DFT results

The band of the O-H stretch of weakly hydrogen-bonded OH bonded to Si (the lower in wavenumber of 2 such; one mode per cell) at the reacting site before the step O-H* + Hf(MeCp)2Me(OMe) → O-Hf(MeCp)Me(OMe)* + MeCpH on low-cristobalite SiO2(101) (single-silanol coverage: 4.9 nm⁻²) (1.6 nm² cell) was studied in r2SCAN+rVV10 (remark: not checked against measurements), where its IIR per cell (E ⊥ surface) equals 18 km/mol.
Within r2SCAN meta-GGA, the 12 O atoms (those within 4 Å of the defect) at an O vacancy (charge +2; the missing O was bonded to 3 In; nearest metals In at 1.9 Å, In at 2.2 Å, In at 2.5 Å, In at 3.0 Å and In at 3.2 Å) in amorphous In-Zn-O with In:Zn = 2:1 (remark: not checked against measurements; a learned potential made the glass; without the cell's charged background, about 0.2 eV higher per unit of positive charge) is found to have a mean initial-state chemical shift in O 1s binding energy with respect to the same sites in the defect-free host of 0.04 eV.